Simulation summary

[r²SCAN] NbTi2Si2Ge (P2/m, no. 10), +3% equibiaxial strain in (001): average DOS within approximately ±0.2 eV of the Fermi level = 0.456 states/eV per atom, strain energy per atom = 17.94 meV atom⁻¹, average in-plane stress (tensile positive) = 6.391 GPa
[LDA] MgZn2Se3 (Imm2, no. 44) (remark: without LO-TO splitting): highest phonon wavenumber at q = 0 (without LO–TO splitting) = 302 cm⁻¹